According to DFT-r2SCAN, Mg3Rh3Bi [R-3m, no. 166] has an ωp of 3.46 eV, a √⟨v_F²⟩ of 3.99 ×10⁵ m/s, a ρ0λ product of 18.7 ×10⁻¹⁶ Ω m², a min. plasma freq. of 3.42 eV, a plasma frequency along the direction where it is highest of 3.48 eV and a resistivity × MFP along the best axis of 17.2 ×10⁻¹⁶ Ω m².